Computed values

Formula  Space group  Method  Lowest zone-center optical phonon frequency (negative if imaginary) [1/cm]
CaTaB4C4  P4/m  MACE-MPA-0 (machine-learned potential)  34.56